First-principles data

hexagonal HfTiPd4Al2(11-20) surface in P-6m2, 8.4 Å slab
functional: DFT (PBEsol)
work function: 4.5 eV

GdSi, thin film exposing the (010) face, ~8 Å thick
functional: HISS
work function: 3.3 eV

Y5RuAg4, (101) film, about 10 Å thick (on the ordered crystal's own axes)
functional: DFT (PBEsol)
work function: 3.5 eV

orthorhombic SrAg2InGa(010) surface in Imm2, 8.9 Å slab
functional: vdW-DF-C09
work function: 3.2 eV

monoclinic CuIn2Sb2(001) surface in P21/c, 8.4 Å slab
functional: rev-vdW-DF2
work function: 4.2 eV

tetragonal Nb5Pt4Cu(110) surface in P4/mmm, 5.9 Å slab
functional: DFT (PBEsol)
work function: 4.4 eV

Hf2IrSi2, thin film exposing the (100) face, thickness: approx. 8 Å, indexing: ordered cell, substitution: Co for outermost Ir
functional: r2SCAN meta-GGA
remark: doubtful
work function: 4.2 eV

W4Mn in I4/m, (100) surface, 6.9 Å film
functional: DFT (PBEsol)
work function: 4.2 eV

monoclinic NiAgSe3(010) surface in C2/m, 17.3 Å slab
functional: HSE06 hybrid DFT
work function: 5.2 eV

tetragonal Hf2Ru(101) surface in P4/mmm, 12.3 Å slab
functional: HSEsol
work function: 3.8 eV

trigonal SrAu2AgZn2(10-10) surface in P-3m1, 3.9 Å slab
functional: DFT-LDA
work function: 4.7 eV

eta-AuSn4(001) surface in Ccce, 9.8 Å slab
functional: r2SCAN meta-GGA
work function: 4.4 eV